DFT results

Within ωB97M-V//ωB97X-D3(BJ), the gas-phase dissociation Mo(NtBu)(NH2)2⁻ → Mo(NH2)2 + NtBu⁻ (remark: not checked against measurements) is found to have a 0 K dissociation energy of 4.94 eV.
dissociation of adsorbed SiHF into SiF* and H* on Si-terminated NbSi2(10-12) was studied in harmonic transition-state theory on RPBE//rev-vdW-DF2 (remark: the surface itself rearranges), where its 200 °C forward rate constant, log10(k/s⁻¹) equals 13.0, its 300 °C forward rate constant, log10(k/s⁻¹) equals 13.1 and its 400 °C forward rate constant, log10(k/s⁻¹) equals 13.1.
A F_C center in 4H-silicon carbide (k configuration on the C sublattice, M(q = +2) = 1 μ_B, M(q = +1) = 0 μ_B) was studied in HISS (remark: one charge is never the lowest (negative U); such barriers missed their lab check, and real ones can be far lower), where its Marcus barrier for hole capture in charge state +1 equals 0.03 eV.
Within DFT-LDA, perovskite SrHfO3 with 1 Mg_Hf and 2 Ta_Hf substitutions in 8 formula units (lowest-energy configuration found, zero stress, space group P-1, pseudocubic axes with a ≤ b ≤ c) (remark: the same calculation in r2SCAN+rVV10 missed its lab check) is found to have a wavenumber of the soft transverse optical phonon polarised along a of 184 cm⁻¹, a soft-mode frequency along the b axis of 141 cm⁻¹, a soft-mode wavenumber along c of 184 cm⁻¹, a fraction of the a-axis ionic permittivity due to the soft mode of 0.10, a proportion of the ionic dielectric response along b arising from the soft phonon of 0.17 and a soft-mode fraction of the ionic dielectric tensor component ε_ion,cc of 0.11.
Within rev-vdW-DF2//r²SCAN+rVV10, HfCl4 adsorbed on a full inhibitor layer of (dimethylamino)trimethylsilane (bound by SiMe3(NMe2) + H* → SiC3H9* + C2H7N; 2.7 per nm²) on amorphous WO3 with 4.1 OH per nm² (a model of tungsten's native oxide) (1.46 nm² cell) (remark: not checked against measurements; one patch of a glass that a learned potential made) is found to have an energy change on adsorption of the intact molecule (negative if bound) of -0.35 eV.
S at a vacancy trap site in palladium (Fm-3m, #225) (S at a site neighboring 8 Pd) was studied in DFT (r2SCAN) (remark: run without spin, though r2SCAN would give the crystal moments; rough, from a coarse k-mesh), where its Ω_rel equals 2.0 Å³.
An In atom (neighbours O at 2.09, 2.14, 2.23, 2.28 and 2.29 Å; H at 2.02 Å; nearest metal Zn at 3.14 Å; 2.02 Å from the defect) at an O vacancy holding one H (charge +1; as H on metal; the missing O was bonded to 3 In and 1 Ga; nearest metals In at 2.2 Å, In at 2.2 Å, In at 2.3 Å, Ga at 2.4 Å and In at 3.1 Å) in amorphous indium gallium zinc oxide with an atomic ratio of In:Ga:Zn = 4:1:1 was studied in LAK ΔSCF on r²SCAN geometries (remark: not checked against measurements; a learned potential made the glass; without the cell's charged background, about 0.2 eV higher per unit of positive charge), where its EB(In 3d) − ⟨EB(In 3d, defect-free film)⟩ equals 0.15 eV.
Within harmonic transition-state theory on RPBE//rev-vdW-DF2, the reaction Ru(chd)(CO)* → Ru(CO)* + chd* on Ru(0001) (chd: 1,3-cyclohexadiene) (remark: close to its periodic image, so may depend on the cell's size; DFT didn't follow the whole path) is found to have a 200 °C forward rate constant, log10(k/s⁻¹) of 3.9, a 300 °C forward rate constant, log10(k/s⁻¹) of 5.5, a 400 °C forward rate constant, log10(k/s⁻¹) of 6.6 and a base-10 logarithm of the per-site reverse rate constant in s⁻¹ at 300 °C and unit coverages of 4.3.